1. Al3PAs2 (No. 164): RPA@r²SCAN E_f -0.35 eV per atom
2. Ta3Si5Ge (No. 5): PET-MAD-S 1.6 (machine-learned potential) E_f -0.41 eV per atom
3. MnPt6Ni5 (No. 71): N12 (remark: doubtful: it includes the strain energy of another functional's geometry) E_f -0.14 eV per atom
4. scandium niobate (No. 115): PBEsol E_f -3.07 eV per atom
5. ZrTeSe2 (No. 6): HSE06+D3(BJ) (remark: doubtful: it includes the strain energy of another functional's geometry) E_f -1.09 eV per atom
6. TiPtNiCd (No. 119): r2SCAN E_f -0.45 eV per atom
7. Ca2RuAsO6 (No. 12): r2SCAN E_f -2.11 eV per atom
8. WSi3C4 (No. 160): LAK (remark: doubtful: it includes the strain energy of another functional's geometry) E_f 0.02 eV per atom
9. Co6NiTa2Ti2 (No. 156): HSE06 E_f 0.17 eV per atom
10. TiRhCu2 (No. 139): BLYP E_f -0.39 eV per atom
11. ordered NiBr0.5Cl1.5 (No. 2), ordered, space group P-1, 43% unlike pairs: LDA (remark: doubtful: it includes the strain energy of another functional's geometry) E_f -0.60 eV per atom
12. Cu3AuPd6 (No. 5): PBEsol E_f -0.07 eV per atom
13. RaSr2RhO5 (Immm): PBEsol E_f -2.23 eV per atom
14. ZnIrCl6 (No. 148): vdW-DF-C09 (remark: doubtful: it includes the strain energy of another functional's geometry) E_f -0.89 eV per atom
15. TiMoCo6 (No. 225): PET-OMat-S (machine-learned potential) E_f -0.16 eV per atom
16. TaRh5 (No. 65): HSE06 E_f -0.53 eV per atom
17. Sr2HfSe4 (P21/m): PET-OMat-S (machine-learned potential) E_f -1.65 eV per atom
18. MnFe5Pt2 (No. 47): vdW-DF2 (remark: doubtful: it relaxed to a cell whose proportions differ from the given one's by over 8%) E_f -0.04 eV per atom
19. Al8N4AsP3 (No. 8): r2SCAN E_f -0.88 eV per atom
20. NbW2Pt2Al4 (No. 21): PET-OMAD-S (machine-learned potential) E_f -0.20 eV per atom
21. HfTaZr (P4/nmm): PBEsol E_f 0.14 eV per atom
22. ZrHfCu (No. 129): r2SCAN E_f -0.15 eV per atom
23. Ge3As2Sb (No. 12): r²SCAN+D3(BJ) E_f 0.00 eV per atom
24. C24H14N2O2Te2 (No. 14): LDA E_f -0.01 eV per atom